DFT results

- MgZn₂S₂Se (space group No. 156): r2SCAN meta-GGA mean atomic volume 21.6 Å^3/atom
- RbGaF₃ (space group No. 2): GGA-PBEsol mean atomic volume 19.0 Å^3/atom
- Bi4S4I3Cl (space group Cm): r²SCAN+D3(BJ) mean atomic volume 32.1 Å^3/atom
- Hf3ZrV2N6 (space group P-6m2): MS-PBEl mean atomic volume 10.7 Å^3/atom